DFT-HSE06 run on Ti2SnC MAX phase (P63/mmc), r2SCAN structure finished: product ρλ of resistivity and mean free path (constant mean free path, along a) = 10.4 ×10⁻¹⁶ Ω m², product ρλ of resistivity and mean free path (constant mean free path, along c) = 27.5 ×10⁻¹⁶ Ω m², product ρλ of resistivity and mean free path (constant mean free path, from the conductivity's mean over directions) = 13.1 ×10⁻¹⁶ Ω m²
r2SCAN with spin–orbit coupling run on CoPtO2 (R-3m), r2SCAN structure finished: product ρλ of resistivity and mean free path (constant mean free path, along a) = 15.0 ×10⁻¹⁶ Ω m², product ρλ of resistivity and mean free path (constant mean free path, along c) = 37200 ×10⁻¹⁶ Ω m², product ρλ of resistivity and mean free path (constant mean free path, from the conductivity's mean over directions) = 22.5 ×10⁻¹⁶ Ω m²
DFT-HSE06 run on Pd4S (P-42_1c), r2SCAN structure finished: product ρλ of resistivity and mean free path (constant mean free path, along a) = 16.2 ×10⁻¹⁶ Ω m², product ρλ of resistivity and mean free path (constant mean free path, along c) = 33.6 ×10⁻¹⁶ Ω m², product ρλ of resistivity and mean free path (constant mean free path, from the conductivity's mean over directions) = 19.6 ×10⁻¹⁶ Ω m²
DFT-HSE06 run on CaRh3B2 (P6/mmm), r2SCAN structure finished: product ρλ of resistivity and mean free path (constant mean free path, along a) = 30.9 ×10⁻¹⁶ Ω m², product ρλ of resistivity and mean free path (constant mean free path, along c) = 17.8 ×10⁻¹⁶ Ω m², product ρλ of resistivity and mean free path (constant mean free path, from the conductivity's mean over directions) = 24.8 ×10⁻¹⁶ Ω m²
r2SCAN with spin–orbit coupling run on ZrNiGa (P-62m), r2SCAN structure finished: product ρλ of resistivity and mean free path (constant mean free path, along a) = 224 ×10⁻¹⁶ Ω m², product ρλ of resistivity and mean free path (constant mean free path, along c) = 9.06 ×10⁻¹⁶ Ω m², product ρλ of resistivity and mean free path (constant mean free path, from the conductivity's mean over directions) = 25.1 ×10⁻¹⁶ Ω m²
r2SCAN with spin–orbit coupling run on Ta2V3Si (P6_3/mmc), r2SCAN structure finished: product ρλ of resistivity and mean free path (constant mean free path, along a) = 15.8 ×10⁻¹⁶ Ω m², product ρλ of resistivity and mean free path (constant mean free path, along c) = 9.66 ×10⁻¹⁶ Ω m², product ρλ of resistivity and mean free path (constant mean free path, from the conductivity's mean over directions) = 13.0 ×10⁻¹⁶ Ω m²
DFT-HSE06 run on BaZn2Sn2 (P4/nmm), r2SCAN structure finished: product ρλ of resistivity and mean free path (constant mean free path, along a) = 17.4 ×10⁻¹⁶ Ω m², product ρλ of resistivity and mean free path (constant mean free path, along c) = 135 ×10⁻¹⁶ Ω m², product ρλ of resistivity and mean free path (constant mean free path, from the conductivity's mean over directions) = 24.6 ×10⁻¹⁶ Ω m²
DFT-r2SCAN run on AgCd (Pm-3m) (remark: not checked against measurements; the lattice has imaginary phonons at 295 K in one or more functionals) finished: product ρλ of resistivity and mean free path (constant mean free path) = 9.09 ×10⁻¹⁶ Ω m²
r2SCAN with spin–orbit coupling run on B19 MoIr (remark: not checked against measurements; the phonons aren't converged) finished: product ρλ of resistivity and mean free path (constant mean free path, along a) = 7.47 ×10⁻¹⁶ Ω m², product ρλ of resistivity and mean free path (constant mean free path, along b) = 6.31 ×10⁻¹⁶ Ω m², product ρλ of resistivity and mean free path (constant mean free path, along c) = 8.62 ×10⁻¹⁶ Ω m², product ρλ of resistivity and mean free path (constant mean free path, averaged over directions) = 7.35 ×10⁻¹⁶ Ω m²
DFT-PBEsol run on α-Ca, r2SCAN structure finished: product ρλ of resistivity and mean free path (constant mean free path) = 12.4 ×10⁻¹⁶ Ω m²
r2SCAN with spin–orbit coupling run on half-Heusler MgPdSb (F-43m), r2SCAN structure finished: product ρλ of resistivity and mean free path (constant mean free path) = 11.8 ×10⁻¹⁶ Ω m²
TASK run on ε-Au3In, with the a axis shorter than b (remark: not checked against measurements) finished: product ρλ of resistivity and mean free path (constant mean free path, along a) = 8.39 ×10⁻¹⁶ Ω m², product ρλ of resistivity and mean free path (constant mean free path, along b) = 9.24 ×10⁻¹⁶ Ω m², product ρλ of resistivity and mean free path (constant mean free path, along c) = 10.6 ×10⁻¹⁶ Ω m², product ρλ of resistivity and mean free path (constant mean free path, averaged over directions) = 9.34 ×10⁻¹⁶ Ω m²
r2SCAN with spin–orbit coupling run on D022 VNi3 (I4/mmm) (remark: not checked against measurements) finished: product ρλ of resistivity and mean free path (constant mean free path, along a) = 12.4 ×10⁻¹⁶ Ω m², product ρλ of resistivity and mean free path (constant mean free path, along c) = 11.4 ×10⁻¹⁶ Ω m², product ρλ of resistivity and mean free path (constant mean free path, averaged over directions) = 12.1 ×10⁻¹⁶ Ω m²
DFT-PBEsol run on Sr2Nb5O9 (P4/mmm), r2SCAN structure finished: product ρλ of resistivity and mean free path (constant mean free path, along a) = 20.4 ×10⁻¹⁶ Ω m², product ρλ of resistivity and mean free path (constant mean free path, along c) = 103 ×10⁻¹⁶ Ω m², product ρλ of resistivity and mean free path (constant mean free path, from the conductivity's mean over directions) = 27.8 ×10⁻¹⁶ Ω m²
r2SCAN (VASP) run on Cu (Fm-3m) (remark: not checked against measurements) finished: product ρλ of resistivity and mean free path (constant mean free path) = 6.57 ×10⁻¹⁶ Ω m²
DFT-PBEsol run on HfCuGe2 (P4/nmm), r2SCAN structure finished: product ρλ of resistivity and mean free path (constant mean free path, along a) = 12.1 ×10⁻¹⁶ Ω m², product ρλ of resistivity and mean free path (constant mean free path, along c) = 20.4 ×10⁻¹⁶ Ω m², product ρλ of resistivity and mean free path (constant mean free path, from the conductivity's mean over directions) = 14.0 ×10⁻¹⁶ Ω m²